Calculated properties

PBEsol ΔSCF on r2SCAN+rVV10 geometries predicts that a C atom (bonded to 2 C and Co, and to Ir of the surface) of intact adsorbed dicobalt hexacarbonyl tert-butylacetylene on bare Ir(111) surface (surface coverage 0.63 nm⁻²) (remark: its lab check passed, but had no case like this; partly dissociated, with a bond stretched by over 18%; at best metastable, as a reacted form is lower) has a core-level C 1s binding energy (from the Fermi level, calibrated to one measured line) of 283.91 eV.

HSE06 ΔSCF on r2SCAN+rVV10 geometries predicts that a C atom (bonded to 3 H and Si, and to Al of the surface; one of 2 alike) of intact adsorbed SiMe3Cl on partially F-terminated AlN(0001) (three F to every four top Al atoms) (surface coverage 1.00 nm⁻²) (remark: its lab check passed, but had no case like this; the slab has an unscreened polarization field; the slab's own field lowers the top's lines by roughly 0.55 eV against the substrate's; at best metastable, as a reacted form is lower; a bond of the surface opens) has a core-level C 1s binding energy (from the vacuum level of the adsorbate-free surface, calibrated to one measured line) of 290.86 eV.